DFT-PBEsol predicts that the (31-1) surface of Hf2Zr3TaC3N3 (space group P2/m) has a surface energy per unit area of 1.79 J/m^2.
r2SCAN+rVV10 gives SrMgSbBr (space group R-3m, #166) a K_0 of 28 GPa.